DFT results

Crystal, Case, Functional, Remark, Result
pristine NiSi(010) in the Pnma setting with b as the smallest lattice parameter, "C atom (in CH3AlCl; bonded to 3 H and Al) of reacted AlMe2Cl (split into CH3AlCl (on Ni and Si) and CH3 (on Si)), surface coverage 0.89 nm⁻²", r²SCAN on r²SCAN+rVV10 geometries, "the thin slab distorts; the surface is metastable, as it has a lower form; other products may be lower", "Bader atomic charge q(C) in the electronic ground state -0.77 e; QTAIM charge of C in the presence of the core hole, including the hole's charge -1.36 e; core-hole-induced increase in the adsorbate's Bader electron count (overestimates CT) 0.51"
4H-SiC, "C_i–N_i complex, 4H polytype, charge -1, on the C site with 4 Si at 1.89 Å, atom: C with 2 C at 1.52 to 1.56 Å and 2 Si at 1.72 to 1.97 Å, part of the defect", DFT (r2SCAN), -, ground-state q_Bader(C) -1.29 e
gaseous 1-isopropylcyclopentadiene (iPrCpH), "C atom (bonded to 3 H and C; one of 2 alike), isolated molecule", r²SCAN on r²SCAN+rVV10 geometries, -, "Bader atomic charge q(C) in the electronic ground state 0.05 e; QTAIM charge of C in the presence of the core hole, including the hole's charge -1.10 e; initial-state ΔBE(C 1s) range across like atoms (max − min) 0.10 eV"
"bare Si(100), with buckled dimers (p(2×2))", "C atom (bonded to H and 2 C; one of 3 alike) of intact adsorbed aniline, coverage 0.85 per nm²", r²SCAN on r²SCAN+rVV10 geometries, -, Bader atomic charge q(C) in the electronic ground state -0.16 e; initial-state ΔBE(C 1s) range across like atoms (max − min) 0.29 eV